bare Co(0001) surface, surface Co atom (bonded to 9 Co, and to Cl and In of the adsorbate; 0.1 Å above the adsorbate-free surface's top heavy atom) beside reacted InCl3 (split into In (on Co) and 3 × Cl (on Co)), surface coverage 1.19 nm⁻²; r2SCAN ΔSCF on r2SCAN+rVV10 geometries (remark: its lab check passed, but had no case like this; other products may be lower; about the mean of a spin-split line); Co 2p3/2 core-level shift with respect to the substrate line: -0.13 eV; initial-state contribution to the substrate-referenced cobalt 2p3/2 binding-energy shift: -0.19 eV; screening component of the substrate-referenced cobalt 2p3/2 binding-energy shift: 0.06 eV